Calculated properties

C8H10Br3Cu2NO2 [No. 2] was studied in r2SCAN+rVV10, where its shear modulus equals 5.4 GPa, its Young's modulus equals 14.6 GPa, its Poisson ratio equals 0.36, its density equals 2.77 g/cm³, its hydrostatic bulk modulus equals 15.7 GPa and its universal anisotropy index equals 8.0.
Within r²SCAN, LiAcIr2Ga2 [No. 164] is found to have a states at the Fermi level of 0.33 per eV per atom.
InCrTe4 [No. 12] was studied in r2SCAN+rVV10, where its shear modulus equals 13.5 GPa, its Young's modulus equals 36.9 GPa, its Poisson ratio equals 0.37, its density equals 6.67 g/cm³, its hydrostatic bulk modulus equals 46.7 GPa and its universal anisotropy index equals 4.3.
ThTl [No. 57] was studied in r²SCAN, where its reflectance (450 nm) equals 56 %, its reflectance (550 nm) equals 61 %, its reflectance (633 nm) equals 63 % and its reflectance (650 nm) equals 63 %.
La2AuSi2 [C2/m] was studied in r²SCAN, where its states at the Fermi level per eV per atom of its element (La 5d) equals 0.75, its states at the Fermi level per eV per atom of its element (La 4f) equals 0.065, its states at the Fermi level per eV per atom of its element (Au 5d) equals 0.077 and its states at the Fermi level per eV per atom of its element (Si 3p) equals 0.17.
Within r2SCAN+SOC, TlMgF3 [Pm-3m] is found to have a valence spin splitting of 0.00 meV, a valence spin splitting coefficient α of 0.00 eV Å, a conduction spin splitting of 0.00 meV and a conduction spin splitting coefficient α of 0.00 eV Å.
Fr2CaI2Cl2 [No. 139] was studied in r2SCAN+rVV10, where its quadrupole coupling size (Cl) equals 8.49 MHz and its highest NQR line (Cl) equals 4.27 MHz.
BaYCuS3 [No. 63] was studied in GW (G₀W₀@r2SCAN), where its quasiparticle weight at valence top equals 0.73 and its quasiparticle weight at conduction bottom equals 0.80.
BiGa2S4 [No. 126] was studied in r2SCAN shifted to the HSE06 gap, where its refractive index at 589 nm (across c) equals 2.78 and its refractive index at 589 nm (along c) equals 2.77.
Within r²SCAN, BaAg4S3 [No. 63] is found to have an electrons per atom (filled shells, Ag 4d) of 9.8, a band centre from the valence band top (filled shells, Ag 4d) of -3.99 eV, an electrons per atom (filled shells, Ba 5p) of 6.0, a band centre from the valence band top (filled shells, Ba 5p) of -13.06 eV, an electrons per atom (filled shells, S 3p) of 5.1 and a band centre from the valence band top (filled shells, S 3p) of -2.81 eV.
Mg17IrZn11 [No. 8] was studied in r²SCAN, where its volume equals 18 Å³/atom.
Nb2VCo9 [No. 123] was studied in r²SCAN, where its reflectance (450 nm) equals 67 %, its reflectance (550 nm) equals 65 %, its reflectance (633 nm) equals 66 % and its reflectance (650 nm) equals 66 %.
Y3Zn3Sn2 [No. 63] was studied in r²SCAN, where its plasma frequency equals 2.33 eV, its rms Fermi velocity equals 3.34 ×10⁵ m/s, its resistivity times mean free path equals 33.6 ×10⁻¹⁶ Ω m², its lowest plasma frequency equals 2.26 eV, its highest plasma frequency equals 2.38 eV and its resistivity times mean free path along best axis equals 32.0 ×10⁻¹⁶ Ω m².
Ag2TiTe3 [No. 12] was studied in r2SCAN+rVV10, where its hole mass (at 6° from c) equals 0.17 m_e, its hole mass (along b) equals 0.23 m_e and its hole mass (at 6° from the normal to the bc plane) equals 0.66 m_e.
Within r²SCAN, LaPtAl [No. 62] is found to have an elastic constant (C44) of 47.1 GPa, an elastic constant (C55) of 27.3 GPa and an elastic constant (C66) of 29.3 GPa.
Within r2SCAN+rVV10, C8H8Ag2N4O5S [No. 2] is found to have a bulk over shear modulus of 3.94, a longitudinal sound speed of 4.19 km/s, a transverse sound speed of 1.82 km/s, a mean sound speed of 2.06 km/s, a Debye temperature of 286 K and a minimum lattice thermal conductivity of 0.95 W/(m K).
Within r2SCAN+rVV10, BaGa2ZrCl8 [No. 10] is found to have an electron effective mass of 3.90 m_e.
Within r²SCAN, Sc3Ni3Zn [No. 63] is found to have a bulk modulus of 112 GPa.
Within r²SCAN, Li2AgTiF8 [No. 65] is found to have a hole mass (along a) of 1.5 m_e and a hole mass (along c) of 24 m_e.
K3NpTi2Te6 [No. 12] was studied in r2SCAN+rVV10 shifted to the HSE06 gap, where its calculated onset above band gap equals 0.47 eV, its onset of direct absorption at 10 per μm equals 1.46 eV, its direct absorption at 589 nm equals 18 per μm and its efficiency of an ideal solar cell 0.5 μm thick by direct absorption equals 18.1 %.
Zr5Rh2In4 [No. 55] was studied in r²SCAN, where its formation energy equals -0.6 eV/atom.
Within r²SCAN, AcCrPoO6 [No. 163] is found to have a Curie Weiss temperature of -368 K.
C7H5BiMoO2 [No. 15] was studied in r2SCAN+rVV10, where its energy above hull equals 313 meV/atom, its cohesive energy equals 5.19 eV/atom, its density equals 3.53 g/cm³ and its formation energy with spin-orbit coupling equals -0.190 eV/atom.
K4ZrTe4 [P42/nmc] was studied in r2SCAN+rVV10, where its formation energy equals -1.2 eV/atom.
Within r²SCAN, Au6Ga2Al [No. 12] is found to have an interband ε2 (3 eV) of 8.0 and an interband ε2 (5 eV) of 4.9.
Within r²SCAN, Pd6PtAg [No. 123] is found to have an interband ε2 (0.5 eV) of 131, an interband ε2 (0.75 eV) of 77, an interband ε2 (1 eV) of 49, an interband ε2 (1.25 eV) of 36, an interband ε2 (1.5 eV) of 30 and an interband ε2 (2 eV) of 18.
Within r2SCAN+rVV10, Rb3Pm2DyTe6 [No. 12] is found to have an electron effective mass of 0.49 m_e.
K2Cu2Cl7 [P-1] was studied in r2SCAN+rVV10 shifted to the HSE06 gap, where its refractive index at 589 nm (at 51° from a) equals 1.03, its refractive index at 589 nm (at 34° from c) equals 1.77 and its refractive index at 589 nm (at 43° from a) equals 1.66.
CaMnPa2O8 [Cmmm] was studied in r2SCAN shifted to the HSE06 gap, where its refractive index at long wavelengths equals 2.23, its electronic permittivity equals 4.99, its refractive index at 589 nm equals 2.34, its birefringence at long wavelengths equals 0.183, its birefringence at 589 nm equals 0.220 and its Abbe number equals 13.
Within r2SCAN+rVV10, CsK2LaCl6 [R3] is found to have a distance to the next valence band of 0.01 eV.
Within r²SCAN, Y3PdZn3Ge2 [No. 189] is found to have a field gradient Vzz (Y) of -2.21 ×10²¹ V/m², a field gradient's asymmetry (Y) of 0.59, a field gradient Vzz (Pd) of 1.69 ×10²¹ V/m², a field gradient's asymmetry (Pd) of 0.00, a quadrupole coupling size (Pd) of 27.0 MHz and a highest NQR line (Pd) of 8.11 MHz.
CsNaTcBr6 [No. 163] was studied in r2SCAN+rVV10, where its electrons per atom (filled shells, Cs 5p) equals 6.0, its band centre from the valence band top (filled shells, Cs 5p) equals -6.83 eV, its electrons per atom (filled shells, Tc 4d) equals 5.3, its band centre from the valence band top (filled shells, Tc 4d) equals -2.56 eV, its electrons per atom (filled shells, Br 4p) equals 5.4 and its band centre from the valence band top (filled shells, Br 4p) equals -1.43 eV.